Calculated properties

MnNi2O24P6V3 [#1]
functional: r2SCAN+U
electron band mass: 15.00 m_0